When a (010)-oriented film of Al$_{4}$RhIr (about 7 Å thick (on the ordered crystal's own axes)) is calculated with DFT-r2SCAN, the DOS within ~0.2 eV of E$_{F}$ is 0.364 states/eV per atom.
We ran DFT-r2SCAN on the (11$\bar{2}$0) NiBa$_{2}$P surface (R3m) (4.1 Å film) and found that its DOS within ~0.2 eV of E$_{F}$ is 0.653 states/eV per atom.
We ran DFT-HSE06 on the (100) Zr$_{3}$MgN$_{4}$ surface (I4/mmm) (9.0 Å film) and found that its DOS within ~0.2 eV of E$_{F}$ is 0.124 states/eV per atom.
When the (11$\bar{2}$0) Sc$_{2}$N surface (P6$_{3}$mc) (9.6 Å film) is calculated with optPBE-vdW, the DOS within ~0.2 eV of E$_{F}$ is 0.990 states/eV per atom.
When the (101) SnScY surface (P4/nmm) (7.7 Å film) is calculated with r2SCAN+rVV10, the DOS within ~0.2 eV of E$_{F}$ is 1.461 states/eV per atom.
We ran DFT-PBEsol on a (10-11) film of Ti4Mo3 (about 11 Å thick ({433} on the underlying cubic axes), with Nb for the outermost Ti) and found that its DOS within ~0.2 eV of E$_{F}$ is 1.535 states/eV per atom.
When the (001) surface of Hf2N (Pnnm) (9.6 Å film) is calculated with LDA+SOC, the DOS within ~0.2 eV of E$_{F}$ is 0.657 states/eV per atom.
We ran DFT-HSE06 on the (10$\bar{1}$0) ZnCuHf surface (P$\bar{6}$2m) (5.8 Å film) and found that its DOS within ~0.2 eV of E$_{F}$ is 0.714 states/eV per atom.
We ran HSE03 on Pd$_{4}$RuSc$_{5}$ (P4/mmm) and found that its DOS within ~0.2 eV of E$_{F}$ is 0.442 states/eV per atom.
When the (001) cubic chromium nitride surface (18.2 Å film) is calculated with r2SCAN+rVV10 (remark: not the ground state), the DOS within ~0.2 eV of E$_{F}$ is 0.308 states/eV per atom, the spin polarization near the Fermi level is 76.81 % and the maximum site-projected spin moment is 2.941 μB.
We ran DFT-PBEsol on the (100) CoRuCaAs$_{2}$ surface (I$\bar{4}$m2) (4.0 Å film) and found that its DOS within ~0.2 eV of E$_{F}$ is 0.822 states/eV per atom, its spin polarization near the Fermi level is -53.51 % and its maximum site-projected spin moment is 0.555 μB.
We ran DFT-PBEsol on WSb$_{2}$S (C2/m) and found that its DOS within ~0.2 eV of E$_{F}$ is 0.157 states/eV per atom.
When the (110) AlAg$_{3}$Au$_{4}$ surface (P4/mmm) (6.3 Å film) is calculated with DFT-PBEsol (remark: doubtful), the DOS within ~0.2 eV of E$_{F}$ is 0.301 states/eV per atom.
When FeTaTi$_{2}$ (P4/mmm) is calculated with DFT-HSE06, the DOS within ~0.2 eV of E$_{F}$ is 0.566 states/eV per atom and the average Fermi velocity is 4.224 10⁵ m/s.
We ran rVV10 on a sheet of CoSe (R-3m) (2 layers) and found that its DOS within ~0.2 eV of E$_{F}$ is 1.048 states/eV per atom.
When the (100) PdNbHf surface (P4/nmm) (8.5 Å film) is calculated with DFT-PBEsol, the DOS within ~0.2 eV of E$_{F}$ is 0.841 states/eV per atom.
We ran DFT-PBEsol on Sc$_{3}$O (R$\bar{3}$c) and found that its DOS within ~0.2 eV of E$_{F}$ is 1.091 states/eV per atom, its G$_{H}$ is 51.49 GPa, its Hill Young's modulus E$_{H}$ is 130.5 GPa, its second-order elastic constant C$_{11}$ is 156.7 GPa, its second-order elastic constant C$_{12}$ is 70.99 GPa and its second-order elastic constant C$_{13}$ is 50.91 GPa.
We ran vdW-DF on the (101) Al$_{5}$Co$_{4}$Ta surface (P4/mmm) (5.6 Å film) and found that its DOS within ~0.2 eV of E$_{F}$ is 0.806 states/eV per atom.
We ran DFT-PBEsol on TiAuAl (P63/mmc) and found that its DOS within ~0.2 eV of E$_{F}$ is 0.907 states/eV per atom.
When a (001)-oriented film of SnPd$_{2}$Ca (about 11 Å thick (on the ordered crystal's own axes)) is calculated with DFT-HSE06, the DOS within ~0.2 eV of E$_{F}$ is 0.299 states/eV per atom.
When the (110) Mo$_{5}$Ta$_{4}$Ti surface (P4/mmm) (6.8 Å film) is calculated with DFT-PBEsol (remark: doubtful), the DOS within ~0.2 eV of E$_{F}$ is 1.012 states/eV per atom.
We ran DFT-r2SCAN on the (101) surface of AgCu2Al2 (P4/mbm) (10.3 Å film) and found that its DOS within ~0.2 eV of E$_{F}$ is 0.309 states/eV per atom.
When a (110) film of Fe5CoNi4 (about 8 Å thick ({310} on the underlying tetragonal axes), with Pt for the outermost Fe) is calculated with DFT-HSE06 (remark: doubtful: the cells may be in different spin or electronic states, so their differences needn't come from the stated change), the DOS within ~0.2 eV of E$_{F}$ is 0.252 states/eV per atom and the spin polarization near the Fermi level is -19.84 %.
We ran mBEEF on the (10-10) surface of BaIrO3 (P63mc) (19.8 Å film) and found that its DOS within ~0.2 eV of E$_{F}$ is 0.467 states/eV per atom.